r2SCAN meta-GGA gives Al on the W site at the (103)[010] symmetric tilt grain boundary in C11b WSi2 (one impurity atom per 1.00 nm²) (remark: not checked against measurements) an energy change on moving the solute from a substitutional site in bulk WSi2 to the most stable segregation site of -1.08 eV.